{"compound": "OH-terminated amorphous SiO2 (4.1 OH nm⁻²)", "system": "dimethylbis(methylcyclopentadienyl)hafnium adsorbed on a full inhibitor layer of bis(dimethylamino)dimethylsilane (bound by SiMe2(NMe2)2 + H* → SiC4H12N* + C2H7N; 2.1 per nm²), less one molecule per cell,, 1.45 nm² of surface per supercell", "method": "transition-state theory on r2SCAN+rVV10", "remark": "not checked against measurements; one patch of a glass that a learned potential made; the reference layer relaxed to a lower form; the slab has a lower form; with estimated vibrations", "Arrhenius activation energy of molecular desorption (250 °C) [eV]": 0.76, "log10 of the prefactor of molecular desorption in s⁻¹ (250 °C)": 18.4, "log10 of the rate constant of molecular desorption in s⁻¹ (150 °C)": 9.3, "log10 of the rate constant of molecular desorption in s⁻¹ (250 °C)": 11.0, "log10 of the rate constant of molecular desorption in s⁻¹ (350 °C)": 12.2}
{"compound": "thermal ALD of Ru on Ru(0001) from [RuCl2(CO)3]2, then (CH3)2NNH2", "system": "doses: 10 Pa for 2 s then 100 Pa for 10 s, with 5 s purges", "method": "a mean-field microkinetic model on rev-vdW-DF2 (worse than guessing on published processes)", "remark": "this model missed its lab check; the model has no sink for the precursor's carbon, so any that stays limits growth; no growth of Ru, with solid C favoured; that may be false, as this functional puts deposition too far uphill", "net Ru growth per cycle (100 °C) [atoms/nm²]": 0.00}
{"compound": "InGaZnO4 (amorphous, quench rate = 270 K/ps)", "system": "O atom (bonded to 3 In and 1 Zn at 1.87 to 2.23 Å), quenched structure 2, no defects", "method": "r2SCAN with semicore states", "remark": "such values missed their lab check; a learned potential made the glass", "quadrupole coupling C_Q of ¹⁷O [MHz]": 2.04}
{"compound": "epitaxial W strained to the in-plane lattice of Rh(110)", "method": "DFT-PBEsol", "remark": "the same calculation in r2SCAN+rVV10 missed its lab check on wetting", "energy per atom to add monolayer 1 from the unstrained bulk metal (negative if it wets) [eV]": 0.32, "energy per atom to add monolayer 2 from the unstrained bulk metal [eV]": 0.40, "energy per atom to add monolayer 3 from the unstrained bulk metal [eV]": 0.40, "change in surface energy from the first monolayer, against the bulk metal [J/m²]": 0.51, "binding energy per atom of the first monolayer against free atoms (positive if bound) [eV]": 8.82, "energy per atom to bury the first monolayer under the substrate's top layer [eV]": -0.97}